formula & system & functional & remark & result \\
\hline
InF3(01-12) & ligand transfer F* + SiCl4 → Cl* + SiFCl3, which hands Cl to a top In atom (originally bonded to 6 F; already with 1 Cl in place of as many F), 1.17 nm² cell & HSE06-D3(BJ)//r²SCAN+rVV10 & r2SCAN+rVV10 missed its lab check on barriers; a lower path may exist; other bonds change too; the product has a lower form & highest overall barrier between any state and a later state, with the desorption step counted 0.88 eV \\
inward diffusion of F at the Mo(111) surface & the most weakly bound atom of an adsorbed layer of 5.8 F atoms/nm² (3 per cell), with the others left on the surface, from its most stable site on the surface to that up to 2.15 Å deep & RPBE on rescaled rev-vdW-DF2 geometries & not checked against measurements; metastable, as a structure with another adatom moved lies lower; a lower route may have been missed & Ea (overall, without ZPE) 5.84 eV \\
diffusion of subsurface F toward the stepped Rh(211) surface & areal density 1.4 F atoms/nm², from the strongest binding site no more than 2.15 Å below the surface to the strongest one on it & rev-vdW-DF2 & not checked against measurements; a host atom moved far off its site; the saddle leads to a state with a displaced host atom & Ea (overall, without ZPE) 0.01 eV; zero-point vibrational energy (ZPVE) correction to the barrier height -0.01 eV; kinetic prefactor (300 °C) 4.2e+12 s⁻¹ \\
outward N diffusion at ZrSi₂(021) (Si-terminated) & c < a < b, 9.8 N nm⁻² adsorbed layer with 6 atoms per cell, most weakly bound atom from its lowest-energy site at depth 2.58 to 5.16 Å to its lowest-energy site at depth 0 to 2.58 Å, other atoms of the layer left on the surface & BEEF-vdW on rescaled rev-vdW-DF2 geometries & not checked against measurements; the layer reconstructs the surface, and other reconstructions may be lower & Ea (overall, without ZPE) 0.52 eV \\
H-covered Si(001)-2×1, strained by −1.5% in its plane & reaction H* + H* → H2(g) (recombinative desorption; both atoms leave one Si atom) with both atoms from the first of two neighbouring top atoms that aren't dimerised (SiH-H and SiH-H), 2.29 nm² cell & ωB97M-V//r²SCAN+rVV10 & r2SCAN+rVV10 missed its lab check on barriers; a higher saddle may lie on the way; includes a rearrangement after desorption & energetic span δE, max(Ej − Ei) with state j after state i, desorption included 2.04 eV \\
W(110) with 0.9 F per nm² on its terrace & etch step *WF5 + *F → WF6(g) (the W is an adatom, and takes F from the terrace), 1.13 nm² cell & RPBE//r²SCAN+rVV10 & not checked against measurements; a higher saddle may lie on the way; the initial surface has a lower form; the path was followed in a higher electronic state; the saddle may be that of another motion & highest overall barrier between any state and a later state, with the desorption step counted 1.71 eV \\
inward diffusion of B at the Si/Ti-terminated Ti5Si3(0001) surface & 2.1 B atoms/nm², from its most stable site on the surface to that up to 2.15 Å deep & RPBE on rescaled rev-vdW-DF2 geometries & not checked against measurements & Ea (overall, without ZPE) 0.22 eV \\
H diffusing outward at the Pd(111) surface & least tightly bound of 9 adsorbed H per cell (15.1 per nm²), returning to its most stable surface site from its most stable site up to 2.15 Å below, with the others kept on the surface & BEEF-vdW on rescaled rev-vdW-DF2 geometries & not checked against measurements & Ea (overall, without ZPE) 0.09 eV \\
surface-fluorinated β-Ga₂O₃(010), 11.6 F nm⁻² & ligand transfer F* + SiBr(CH3)3 → Br* + SiF(CH3)3, which hands Br to a top Ga atom (originally bonded to 3 F and 2 O), 1.37 nm² slab cell & ωB97M-V//r²SCAN+rVV10 & r2SCAN+rVV10 missed its lab check on barriers; a more strongly bound state lies off this path; the ligand ends on another atom; the surface is metastable, as it has a lower form & highest overall barrier between any state and a later state, with the desorption step counted 0.56 eV \\
α-cristobalite SiO₂(101) with a single-silanol surface concentration of 4.9 × 10¹⁴ cm⁻² & reaction O-AlMe(OiPr)* + OH → O-Al(OiPr)(CH2)* + H2O (hydrogen abstraction by a radical; following O-H* + AlMe2(OiPr) → O-AlMe(OiPr)* + CH4; the grafted Al is bonded to one O and one OH of the surface), A_cell = 1.63 nm² & RPBE//r²SCAN+rVV10 & not checked against measurements; no saddle was found & overall barrier height including desorption, max(Ej − Ei) over all states i and later states j 0.47 eV \\
silicon (001)-2x1 passivated with hydrogen except at the sites involved & reaction SnH3* + H* → SnH2* + H2(g) (elimination from an adsorbed fragment; the group's H leaves with the other site's H) at the two atoms of one dimer (Ge-SnH3 and Ge-H), A_cell = 2.36 nm² & HSE06-D3(BJ)//r²SCAN+rVV10 & not checked against measurements; the path ends above the lowest product, and the step's own rise may be far lower; the path's product lies well above the lowest & overall barrier height including desorption, max(Ej − Ei) over all states i and later states j 1.78 eV \\
LiF(100) & ligand transfer F* + SiHCl(CH3)2 → Cl* + SiHF(CH3)2, which hands Cl to a top Li atom (originally bonded to 5 F), 1.18 nm² slab cell & ωB97M-V//r²SCAN+rVV10 & r2SCAN+rVV10 missed its lab check on barriers; the product has a lower form; the saddle covers only part of the step & highest overall barrier between any state and a later state, with the desorption step counted 1.90 eV \\
β-Si₃N₄ (0001) surface with NH₂ and NH densities of 6.0 and 6.0 nm⁻², respectively & reaction N-H* + RuCp2 → N-Ru(C5H5)* + CpH (first ligand exchange), in-plane supercell area 1.50 nm² & r²SCAN+rVV10 & this method missed its lab check on barriers; the path ends above the lowest product, and the step's own rise may be far lower & energetic span δE, max(Ej − Ei) with state j after state i, desorption included 3.30 eV \\
hydroxylated rutile SnO2(110), with 4.7 terminal OH and 4.7 bridging OH per nm² & reaction O-H* + Sn(OtBu)4 → O-Sn(OtBu)3* + tBuOH (first ligand exchange), 1.29 nm² cell & RPBE//r²SCAN+rVV10 & r2SCAN+rVV10 missed its lab check on barriers; no saddle was found; sensitive to the slab's thickness; the path ends above the lowest product, and the step's own rise may be far lower & energetic span δE, max(Ej − Ei) with state j after state i, desorption included 2.00 eV \\
upward diffusion of subsurface fluorine at the Co/Si-terminated (110) facet of CoSi₂ & weakest-bound F_ads of 8 per cell (9.9 atoms nm⁻²), starting 2.15–4.3 Å below the surface and ending in the first 2.15 Å below it, both at minimum-energy sites, coadsorbates staying on the surface & BEEF-vdW on rescaled rev-vdW-DF2 geometries & not checked against measurements; the shallow and deep sites lie at nearly one depth; the layer reconstructs the surface, and other reconstructions may be lower; a host atom moved far off its site & Ea (overall, without ZPE) 0.61 eV \\
inward diffusion of F at the Mo/Si-terminated tetragonal MoSi₂(110) surface & θ = 1.9 F atoms nm⁻², penetration from the preferred surface site to the preferred site 2.15–4.3 Å deep & r²SCAN+rVV10 on rescaled rev-vdW-DF2 geometries & not checked against measurements; the saddle leads to a state with a displaced host atom & Ea (overall, without ZPE) 5.88 eV \\